Computed values

| compound | system | method | remark | theoretical energy gap (counting any defect levels) [eV] |
|---|---|---|---|---|
| antipolar orthorhombic HfO2 (Pbca) with 3.12% N substitution on the anion sublattice and 1.56% compensating vacancies on the O sublattice | σ = 0, Hf32O61N2 supercell | r2SCAN | not checked against measurements | 3.82 |